Calculated properties

We ran DFT-r2SCAN on Ba2AuGa3 (Fmmm) and found that its bulk modulus is 44 GPa.